DFT results

compound & system & functional & remark & minimum O-Hf distance between adsorbate O and surface Hf [Å] & O-H(ads)···F hydrogen bond length (shortest, H···F) [Å] & largest change in carbon-oxygen bond length on adsorption [Å] & largest change in oxygen-hydrogen bond length on adsorption [Å] & largest change in carbon-hydrogen bond length on adsorption [Å] \\
\hline
EtOH adsorbed on fluorinated monoclinic HfO2(-111), with 18.3 F per nm² & coverage 0.76 per nm², intact & r²SCAN+rVV10 & the surface is metastable, as it has a lower form; a bond of the surface opens & 2.23 & 1.62 & 0.044 & 0.021 & -0.013 \\